Crystal  Symmetry  System  Theory  Remark  Result
Na2Se4TaV (11-20)  P-6m2, hexagonal  8.6 Å film  DFT (PBEsol)  doubtful  highest spin moment of any atom 0.951 Bohr magnetons
Fe2MgO8P2  P1, triclinic  -  TASK  -  highest spin moment of any atom 3.787 Bohr magnetons
FeRbS2 (001)  C2/c, monoclinic  9.5 Å film  DFT (PBEsol)  -  highest spin moment of any atom 1.997 Bohr magnetons
I4MoOTl  C2, monoclinic  ultrathin sheet, 1 layer  HSE06 hybrid DFT  not the ground state  highest spin moment of any atom 0.508 Bohr magnetons
LiO6Si2Ti clinopyroxene (001)  C2/c, monoclinic  7.4 Å film  r2SCAN+D3(BJ)  -  highest spin moment of any atom 0.492 Bohr magnetons
LaMnNSi  P4/nmm, tetragonal  -  HSEsol  -  highest spin moment of any atom 3.382 Bohr magnetons
CoCrMgS4  Imma, orthorhombic  -  PBEsol+SOC  -  highest spin moment of any atom 2.776 Bohr magnetons; maximum absolute site-resolved orbital moment m_orb 0.021 Bohr magnetons
defect chalcopyrite cobalt thiogallate  -  -  mBEEF  -  highest spin moment of any atom 2.425 Bohr magnetons
CrO4ScZn  Imma, orthorhombic  -  r2SCAN+rVV10  -  highest spin moment of any atom 2.534 Bohr magnetons
F6MoZn (11-20)  R-3, rhombohedral  5.2 Å film  r2SCAN meta-GGA  -  highest spin moment of any atom 1.163 Bohr magnetons
α-AgGaO2  R-3m  Ru substituting for Ga, 1 in 7  r2SCAN meta-GGA  doubtful: two programs disagree under PBEsol  highest spin moment of any atom 0.859 Bohr magnetons
PuBr3  Cmcm  -  LDA (VWN)  -  highest spin moment of any atom 4.925 Bohr magnetons
Ba2CrO3F  P4/nmm  (100) surface, 9.8 Å film  r2SCAN meta-GGA  -  highest spin moment of any atom 2.463 Bohr magnetons
double perovskite CoMnO6Y2 (010)  -  11.1 Å film  r2SCAN+rVV10  -  highest spin moment of any atom 2.731 Bohr magnetons
RbRuCl6  R-3m  -  AM05  -  highest spin moment of any atom 1.795 Bohr magnetons
neptunyl(VI) fluoride  R-3m, rhombohedral  -  rVV10  -  highest spin moment of any atom 0.785 Bohr magnetons
CrO8Rb3  I-42m, tetragonal  -  r2SCAN meta-GGA  -  highest spin moment of any atom 1.123 Bohr magnetons
magnesium dicarbide  P42/mnm, tetragonal  iridium replacing magnesium (IrMg), 1 in 16  r2SCAN meta-GGA  doubtful: the result may have an error that comes from the set-up or the analysis  highest spin moment of any atom 0.603 Bohr magnetons
Sr2CuGe2O7  P-421m  (100) surface, 12.4 Å film  DFT (PBEsol)  -  highest spin moment of any atom 0.560 Bohr magnetons
LiMnSb  P4/nmm  -  PBEsol+SOC  -  highest spin moment of any atom 3.887 Bohr magnetons; maximum absolute site-resolved orbital moment m_orb 0.040 Bohr magnetons
Cl4F2Rb2V  C2/m, monoclinic  -  r2SCAN meta-GGA  -  highest spin moment of any atom 0.799 Bohr magnetons
AgCrS4Ti  I212121, orthorhombic  antimony replacing titanium (SbTi), 1 in 4  r2SCAN meta-GGA  -  highest spin moment of any atom 2.841 Bohr magnetons
La2O9SiTi2  C2/m, monoclinic  indium replacing titanium (InTi) (site 1 of 2), 1 in 4  r2SCAN meta-GGA  -  highest spin moment of any atom 0.219 Bohr magnetons
GdNbO4  C2/c  P substituting for O (3-fold site), 1 in 16  DFT (PBEsol)  -  highest spin moment of any atom 6.877 Bohr magnetons
CrF6Mo  R-3, rhombohedral  -  r2SCAN meta-GGA  -  highest spin moment of any atom 2.631 Bohr magnetons
MgNiO2  Pmmm, orthorhombic  -  DFT-LDA  -  highest spin moment of any atom 1.213 Bohr magnetons
DyIS  Pmmn, orthorhombic  -  DFT-LDA  not the ground state  highest spin moment of any atom 4.793 Bohr magnetons
Ba4Ta2O9  P63/m  P substituting for O (4-fold site), 1 in 18  HSEsol  doubtful: differences from other cells or methods may come from unequal k-meshes, smearings or other settings  highest spin moment of any atom 0.510 Bohr magnetons
LiO6Si2V clinopyroxene (001)  C2/c, monoclinic  4.9 Å film  r2SCAN meta-GGA  -  highest spin moment of any atom 1.601 Bohr magnetons
FeS6Ta2  C2/m, monoclinic  ultrathin sheet, 1 layer  HISS  -  highest spin moment of any atom 2.220 Bohr magnetons
KMnF4  P21/c  (010) surface, 7.7 Å film  DFT (PBEsol)  -  highest spin moment of any atom 3.289 Bohr magnetons
AsBr5Cs2  I4mm, tetragonal  neutral vacancy on the bromine sublattice (VBr) (site 1 of 2), 32-atom cell  r2SCAN meta-GGA  doubtful  highest spin moment of any atom 0.534 Bohr magnetons